- InGaZnO4 in a low-density amorphous state at 4.75 g/cm³, O atom (bonded to 2 Ga and 1 Zn; 2.93 Å from the defect) at interstitial H (charge -1; as H on metal; nearest metals Ga at 1.6 Å, In at 2.3 Å, Zn at 2.7 Å, Ga at 3.0 Å and Ga at 3.0 Å): DFT (r2SCAN) (remark: such values missed their lab check; a learned potential made the glass; usually not the lowest form at this charge; includes a lasting rearrangement of the glass) ¹⁷O QCC (C_Q) -5.58 MHz, EFG tensor asymmetry 0.81